compound & space group & system & theory & result \\
\hline
Sr3Pd2As3 & #63 & (110) facet, 8.1 Å thick & rev-vdW-DF2 & work function 3.52 eV \\
Ni5Ge & #65 & (010) facet, 5.2 Å thick & PBEsol+SOC & density of states within about 0.2 eV of the Fermi level 1.248 states/eV per atom; largest spin moment on one atom 0.355 μB; largest orbital moment on one atom, in size 0.034 μB \\